| formula | case | functional | remark | Voronoi spin population of the atom [electrons] |
|---|---|---|---|---|
| β-silicon nitride | Fe-on-Si substitution, charge +1, spin 5/2, about Cs symmetry, nucleus: Si with 4 N at 1.72 to 1.76 Å, 3.17 Å from the atom with the most spin | DD-PBE0 on HSE06 geometries | a state with opposed spins is lower; not HSE06's ground state | 0.006 |